Calculated properties

According to optB88-vdW//rev-vdW-DF2, CH2CH2I on Ir(111) with 4.8 preadsorbed I atoms per nm² (surface cell area 1.03 nm²) (remark: the same calculation in rev-vdW-DF2 missed its lab check on clean surfaces) has a reaction energy to form it from the gases CH4, HI and H2 of 1.05 eV and an E_ads − E_ads(clean surface), positive if weaker of 0.65 eV.
At the ωB97M-V//ωB97X-D3(BJ) level, the vapor-phase conversion of IrHF5 and AlH3 into IrH2F4 and AlH2F by exchange of ligands (remark: not checked against measurements; strong spin-orbit coupling is left out) shows a relative enthalpy of the transition state at 298 K, quartet path, step 1/2, versus separated reactants of -296.9 kJ/mol.
According to r2SCAN, intergranular diffusion of Ti along the Σ5 (001) twist grain boundary of fcc Al (remark: this method missed its lab check) has a ΔE_sub of Ti relative to the most stable Ti state there of 0.00 eV, an energy of the Ti–vacancy pair on the Al lattice sites above the Ti ground-state configuration there of 0.54 eV and an energy difference between the Ti interstitial or interstitialcy and the most stable state of Ti there of 1.22 eV.
At the PBEsol level, cation-codoped polar orthorhombic HfO2 containing Ba (6.25% of cation sites) and W (6.25% of cation sites) (zero pressure, one Hf28Ba2W2O64 SQS) (remark: not checked against measurements; uncertain, as one strain is very soft) shows a B_VRH of 183 GPa and a shear modulus (Voigt–Reuss–Hill average) of 91 GPa.
According to rev-vdW-DF2//r2SCAN+rVV10, the etch step (*O)3Si(OH) + HF(g) + H2O(g) → (*O)3SiF + H2O(g) + H2O(g) (HF replacing OH, with H2O as the proton's relay) on (10-10) α-quartz SiO2 bearing 7.6 vicinal OH groups per nm² (1.31 nm² surface cell) (remark: not checked against measurements) has a pre-reaction coadsorption energy of the two molecules (negative values indicate binding) of -1.35 eV, an E(separated products) − E(separated reactants) of 0.08 eV, a relative energy of the adsorbed product state (separated reactants = 0) of -1.28 eV and an E(both gaseous products desorbed) − E(both adsorbed) of 1.36 eV.
At the HSE06 on r2SCAN geometries level, heavily doped InSb (F-43m) with 3.12% substitution of In by B ([B] = 4.5×10²⁰ cm⁻³) (periodic doping, neutral charge state, lattice vectors held at pristine r2SCAN+rVV10 values, SOC off) (remark: not checked against measurements) shows a conduction-band velocity normalised to the undoped value, after correction for supercell folding, at the energy to which one electron per dopant would fill the band of 0.98, a retained spectral weight (unfolded conduction band, at the level for 1 electron/dopant) of 93 %, a boron admixture in the conduction band at the level reached if each dopant gave one electron of 3.3 % and a projection of the pristine host conduction band onto the atom the dopant replaces, at the Fermi energy assuming one electron per dopant of 1.7 %.
At the HSE06 level, a Be-on-Ga substitution (Be_Ga) in monoclinic Ga2O3 (charge 0, spin 1/2, on the Ga site with 4 O at a mean 1.84 Å, about Cs symmetry, nucleus: Ga with 4 O at 1.83 to 1.87 Å, 3.36 Å from the atom with the most spin, mean of 2 alike) (remark: the isotropic part lacks core polarization) shows an isotropic hf interaction constant a of ⁶⁹Ga of -2.83 MHz and a ⁶⁹Ga anisotropic hyperfine parameter b (A∥ = a + 2b) of 0.42 MHz.
At the r2SCAN level, N on O's site next to N on O's site in Cu2O (space group Pn-3m) (in its lowest form at each charge) (remark: the spin is unsure; the supercell may bias an open shell's anisotropy; not checked against measurements) shows a lowest (most negative or least positive) strain derivative of the formation energy among defect orientations, (001) biaxial tension, q = 0 of -16 meV/%, a maximum dE_f/dε over defect orientations for biaxial tensile strain in the (001) plane, charge state 0 of 47 meV/%, a strain derivative of the defect formation energy for uniaxial stress along [110] (tensile strain positive), charge state 0, minimum over defect orientations of -11 meV/% and a maximum ∂E_form/∂ε over orientations, uniaxial tension along [110] with lateral relaxation, charge state 0 of 10 meV/%.
According to PBEsol on r2SCAN geometries, a Cr-on-Ta substitution (Cr_Ta) in Ta2C (space group #164) has a μ(Cr) of 0 μB.
At the HSE06 on r2SCAN geometries level, a Ga atom (bonded to 4 O; to 5 O without the defect; 2.52 Å from the defect) at interstitial H (charge -1; as a hydroxyl; nearest metals Ga at 2.5 Å, Ga at 2.5 Å, Ga at 2.5 Å, Ga at 2.6 Å and In at 2.8 Å) in amorphous In-Ga oxide (In:Ga = 1:2) (remark: such values missed their lab check; a learned potential made the glass; metals trap two of the electrons, and in HSE06 such forms are almost never as stable as charge +1; includes a lasting rearrangement of the glass) shows a ⁷¹Ga C_Q of -15.7 MHz.
At the r2SCAN level, the metal atom (of those within 4 Å) whose 1s level changes most at an O vacancy (charge +2) in a-In–Ga–Zn–O with cation ratio In:Ga:Zn = 3:2:1 (remark: such values missed their lab check; a learned potential made the glass; some sites include a lasting rearrangement of the glass) shows a ⁷¹Ga nuclear quadrupole coupling constant C_Q (mean absolute value, 9 sites with Ga in that position) of 23.8 MHz, a minimum magnitude of C_Q(⁷¹Ga) over 9 such Ga sites of 9.4 MHz, a highest gallium-71 quadrupolar coupling magnitude C_Q across 9 sites where the atom is gallium of 38.2 MHz and a 1σ scatter in the magnitude of C_Q(⁷¹Ga) over 9 sites occupied by Ga of 9.5 MHz.
At the r2SCAN with HSE06 band edges level, Br on P's site in zinc-blende BP (space group F-43m) (with the pure elements as reservoirs) (remark: not checked against measurements) shows an E_form (EF at midgap) of 5.37 eV and a thermodynamically stable charge state at EF = E_VBM + Eg/2 of 1 e.
At the rev-vdW-DF2 with HSE06 band edges level, Bi on In's site in zinc-blende InSb (space group F-43m) (with the pure elements as reservoirs) (remark: an unsure finite-size correction; a lower state may be missing; not checked against measurements) shows an E_form (EF at midgap) of 1.09 eV and a thermodynamically stable charge state at EF = E_VBM + Eg/2 of 1 e.
According to LAK on r2SCAN geometries, a Zn atom (bonded to 4 O; 3.13 Å from the defect) at interstitial H (charge -1; as H on metal; nearest metals Ga at 1.6 Å, Ga at 2.7 Å, Zn at 3.0 Å, Zn at 3.0 Å and Ga at 3.1 Å) in gallium zinc oxide (amorphous, 2 Ga per 1 Zn) (remark: such values missed their lab check; a learned potential made the glass; usually not the lowest form at this charge) has a ⁶⁷Zn quadrupolar coupling constant C_Q of -22.6 MHz.
According to HSE06, the vacancy-B pair (V_O–B_Mg) in periclase (MgO) (charge 0, spin 1/2, about Cs symmetry, nucleus: O with 6 Mg at 2.05 to 2.12 Å, 4.18 Å from the atom with the most spin, mean of 2 alike) has an oxygen-17 hyperfine interaction tensor eigenvalue closest to zero of -19.9 MHz, a ¹⁷O HFC principal value Aii (second largest in magnitude) of -20.0 MHz, a ¹⁷O HFC principal value Aii (greatest in magnitude) of -26.6 MHz and a core contribution to the ¹⁷O Fermi contact term of 1.37 MHz.
At the r2SCAN on r2SCAN+rVV10 geometries level, reacted BCl3 (split into BCl2 (on O) and Cl (on Al)) on OH-terminated α-Al2O3(0001) with terminal and bridging OH densities of 5.1 and 5.1 nm⁻², respectively (surface coverage 0.73 nm⁻²) (remark: other products may be lower) shows a ΔE_vac (adsorbate-covered minus adsorbate-free surface) of 0.45 eV.
At the HSE06 level, near-interface N_O with added F in a-SiO2/a-InGaZnO4 (model 2) (6.4 Å deep in a-InGaZnO4, measured from interface 1) (remark: one site in one model; includes a wider rearrangement of the stack; an unsure charge correction; a nearby site is lower; a lower state of another sort isn't counted; not checked against measurements) shows an energy required to remove the F atom to a free atom, with the Fermi level at the VBM of amorphous InGaZnO4 of 1.49 eV.
At the r2SCAN-D4//ωB97X-D3(BJ) level, the gas-phase ligand exchange MoO2(acac)2 + AlCl3 → MoO2(acac)Cl + Al(acac)Cl2 (acac: acetylacetonate) (remark: not checked against measurements; part of the path wasn't followed, so the barrier may be higher) shows a relative enthalpy ΔH of the singlet TS at 298 K (separated reactants as zero) of -90.7 kJ/mol.
At the rev-vdW-DF2 on r2SCAN+rVV10 geometries level, one He atom in WO3 glass (bottleneck of one cell, d(center–nearest atom) = 4.13 Å in the unperturbed host, guest–host d_min = 4.14 Å for He···O) (remark: not checked against measurements; a learned potential made the glass; its cells are open ones, with large voids; the barrier is only a lower bound for its path; a lower path may be missing; the top is approximate, as no saddle converged) shows an overall permeation barrier along the optimal minimum-energy path (MEP) through the glass, referenced to the isolated gas species of -0.01 eV and a diffusion barrier (highest point on the lowest-barrier path through the glass, relative to the lowest-energy site) of 0.02 eV.
According to r2SCAN, an In atom (bonded to 6 O; 3.49 Å from the defect) at an O vacancy (charge 0; the missing O was bonded to 3 In and 1 Zn; nearest metals In at 2.0 Å, In at 2.2 Å, In at 2.5 Å, Zn at 3.3 Å and In at 3.5 Å) in indium zinc oxide (amorphous, 5 In per 1 Zn) (remark: such values missed their lab check, which had only other elements; a learned potential made the glass; it may ionize in a larger cell) has a QCC C_Q for In-115 of 286 MHz and a quadrupole asymmetry parameter η of 0.66.
According to LDA, the perovskite modification of LaLuO3 ((111) epilayer, in-plane strain -2%, space group P21/c, pseudocubic a ≤ b ≤ c, monodomain, strain clamped, T = 0 K) (remark: not checked against measurements) has an average total (electronic + ionic) dielectric constant of 27.3, a static out-of-plane permittivity of 28.1, a static dielectric constant along a of 30.8, a static permittivity εb of 25.6 and a static dielectric constant along c of 25.6.
At the PBEsol level, a CuInP2S6-type monolayer of AgScP2S6 (with no polar displacement, on the polar form's lattice) (remark: not checked against measurements; it has no polar well) shows a relative energy (polar phase taken as zero) of 0.0 meV per 10-atom cell.
According to r2SCAN molecular dynamics, one impact of a neutral 5 eV H atom on bare Ru(0001) (incident along the normal, on a line that passes 0.77 Å from Ru at the top and 1.30 Å from Ru 2.0 Å below the top, slab at 0 K, depths below the host's highest atom, negative above it) (remark: one trajectory, not a mean; leaves out the loss to the electrons, which may be larger) has a ΔE_pot at 0.3 fs of -0.47 eV, a ΔE_pot at 2.1 fs of -1.69 eV, a ΔE_pot at 3.8 fs of -2.57 eV, a ΔE_pot at 6 fs of 2.08 eV, a ΔE_pot at 8.1 fs of -2.20 eV and a ΔE_pot at 9.8 fs of -1.57 eV.
At the CCSD(T)//ωB97X-D3(BJ) level, the protonolysis reaction MoF6(g) + CH3SH(g) → Mo(CH3S)F5(g) + HF(g) (remark: the same calculation in ωB97M-V missed its lab check on activation energies; its basis overbinds saddles with such heavy atoms, so the barrier is probably too low) shows a 298 K activation enthalpy for the singlet channel measured from the separated-reactant asymptote of 60.2 kJ/mol.
According to r2SCAN+rVV10, a free-standing (-111) film of 6 cation layers cut from monoclinic (P21/c) HfO2 (bare, doped with 1 Zr for Hf per 44 Å² cell, dopants in the middle layers) (remark: not checked against measurements) has a mean doping-induced bond-vector change in cation layer 1 from the surface, averaged over both faces of 0.00 Å, a mean doping-induced bond-vector change in cation layer 2 from the surface, averaged over both faces of 0.00 Å and a mean doping-induced bond-vector change in cation layer 3 from the surface, averaged over both faces of 0.01 Å.
According to rev-vdW-DF2, atomic H adsorbed on Al-terminated Al3Ti(110) precovered with 11.4 C per nm² (1.4 nm² cell) (remark: the surface itself rearranges; may include a further rebuilding of the surface) has a minimum bond length from adsorbed-species hydrogen to surface aluminum of 1.77 Å.
At the HSE06 level, the Si-Hf pair (Si_Al–Hf_Al) in wurtzite AlN (space group #186) (charge +1, spin 1/2, about C1 symmetry, nucleus: Al with 4 N at 1.88 to 1.91 Å, 5.33 Å from the atom with the most spin) (remark: sensitive to the k-mesh) shows an aluminum-27 nuclear quadrupole coupling eQV_zz/h of 1.68 MHz, a η of 0.67, a spin density integrated over the atom's Voronoi cell of 0.004 electrons, a spin-up minus spin-down s occupation in the atom's PAW sphere of 0.002 electrons and a p-orbital spin population in the atom's PAW sphere of 0.001 electrons.
According to HSE06, the Na-Cu pair (Na_Zn–Cu_Zn) in wurtzite ZnO (charge 0, spin 1, about Cs symmetry, nucleus: O with 1 Cu at 1.84 Å, 2 Zn at 1.97 Å and 1 Na at 2.25 Å, 1.84 Å from the atom with the most spin) (remark: the sign means little, as η is near 1) has a CQ(¹⁷O) of -5.14 MHz and a η of 0.94.
According to PBEsol ΔSCF on r2SCAN+rVV10 geometries, a C atom (bonded to 3 H and C) of intact adsorbed EtOH on bare non-crystalline HfO2 (surface coverage 0.84 nm⁻²) (remark: not checked against measurements; one small patch, and a learned potential made the glass; at best metastable, as a reacted form is lower) has a ΔBE(C 1s) relative to the C bonded to 3 H and C in gaseous C2H5OH of -0.22 eV.
According to B3LYP-D4/C-PCM, the fourth transition state in the aqueous cleavage of the Si-O bond of Si(C(CH3)3)(OH)2-OSiH3 (a cluster model of a low-k film or a silane's monolayer) by H3PO4 (3 further explicit waters, etchant at 1 mol/L, associative path; at this point: Si-O breaks) has a Si–O(leaving group) distance of 2.238 Å and an absolute value of the imaginary frequency of 80 1/cm.
At the r2SCAN level, an O atom (bonded to 3 Ga; 2.32 Å from the defect) at interstitial H (charge +1; as a hydroxyl; nearest metals Ga at 2.4 Å, Ga at 2.4 Å, Ga at 2.7 Å, In at 3.1 Å and Ga at 3.1 Å) in a-In–Ga–Zn–O with cation ratio In:Ga:Zn = 1:4:1 (remark: not checked against measurements; a learned potential made the glass; without the cell's charged background, about 0.2 eV higher per unit of positive charge; with the core hole its sign may differ) shows an initial-state O 1s binding energy relative to the average for oxygen in the defect-free film of -0.11 eV and an initial-state contribution to the O 1s binding energy shift, referenced to the same atom with no defect present of 0.26 eV.
According to optB88-vdW//rev-vdW-DF2, the reaction Si2H6* → SiH3SiH2* + H* on Si-terminated PtSi(011) (axes b < a < c) precovered with 3.8 CH3 per nm² (surface cell area 1.58 nm²) (remark: the same calculation in rev-vdW-DF2 missed its lab check on clean surfaces' barriers; any barrier to entering the layer is left out) has an Ea,app (from the gas-phase reactant) of -0.19 eV.